Calculated properties

According to r²SCAN, Sr$_{3}$Pt$_{2}$P$_{3}$ (space group Cmcm) has a states at the Fermi level per eV per atom of its element (Sr 4d) of 0.17, a states at the Fermi level per eV per atom of its element (Pt 5d) of 0.30 and a states at the Fermi level per eV per atom of its element (P 3p) of 0.33.